a-SiO2 (low density) containing one interstitial Al atom, q = 0, cell-to-cell mean | HSE06 on r²SCAN geometries (remark: not checked against measurements; the glass is a bond-switching model; a saddle is unconfirmed) | effective migration barrier over 10 Å, measured from the lowest site 1.99 eV
added W atom in a-SiCN:H (H content 39 at.%), q = 0, cell-to-cell mean | r2SCAN meta-GGA (remark: not checked against measurements; the glass is a bond-switching model; charge or spin leaves the guest in some cells; an electronic state is unsure; a saddle is unconfirmed; a lower path may be missing) | effective migration barrier over 10 Å, measured from the lowest site 6.63 eV
an extra Ga atom in amorphous Ta3N5, charge +3, mean over cells | DD-PBE0 on r²SCAN geometries (remark: not checked against measurements; a learned potential made the glass; a lower path may be missing) | effective migration barrier over 10 Å, measured from the lowest site 3.36 eV
excess Rb atom dissolved in porous OSG (SiCOH) at two methyl groups per three Si, q = +1, cell-to-cell mean | r2SCAN meta-GGA (remark: not checked against measurements; the glass is a bond-switching model) | effective migration barrier over 10 Å, measured from the lowest site 0.57 eV